ωB97M-V//ωB97X-D3(BJ) gives the gas-phase dissociative ionization e⁻ + AlMe(SMe) → Al(SMe)⁺ + CH3 + 2 e⁻ (remark: not checked against measurements) a minimum energy thermochemically required for the reaction at 0 K of 9.84 eV.